Within r²SCAN+SOC, a neutral Al antisite on the Cu site in TaCu2Al (P4/mmm) (supercell of 32 atoms) is found to have a density of states within about 0.4 eV of the Fermi energy of 0.418 states/eV per atom.

Within SG4, Ba2Au (I4_1/amd) is found to have a density of states within about 0.4 eV of the Fermi energy of 0.878 states/eV per atom.

Within HSE06 hybrid DFT, Ta substituting for Hf (14-fold site) in Hf4O (C2/c) (on 1 of 24 sublattice sites) is found to have a density of states within about 0.4 eV of the Fermi energy of 0.410 states/eV per atom.

Ta7VCr2Rh2 (Cm) was studied in OFR2, where its density of states within about 0.4 eV of the Fermi energy equals 0.698 states/eV per atom.

Within DFT (PBEsol), O substituting for N in Ba3CrN3 (P6_3/m) (on 1 of 12 sublattice sites) is found to have a density of states within about 0.4 eV of the Fermi energy of 0.298 states/eV per atom, a DOS spin polarization near E_F of 11.09 %, a net spin magnetic moment per cell of 0.890 μB and a largest single-site spin moment (m_max) of 0.599 μB.

Within r2SCAN meta-GGA, In substituting for Zn (site 1 of 2) in ordered Mg0.2Zn0.8 (C2/m) (on 1 of 24 sublattice sites) (remark: doubtful) is found to have a density of states within about 0.4 eV of the Fermi energy of 0.282 states/eV per atom.

TiIrCo4 (F-43m) was studied in DFT-LDA, where its density of states within about 0.4 eV of the Fermi energy equals 1.292 states/eV per atom, its DOS spin polarization near E_F equals -54.19 % and its largest single-site spin moment (m_max) equals 1.521 μB.

A neutral Si antisite on the Au site in AuCu4Si (C2/m) (supercell of 24 atoms) was studied in DFT (PBEsol), where its density of states within about 0.4 eV of the Fermi energy equals 0.313 states/eV per atom.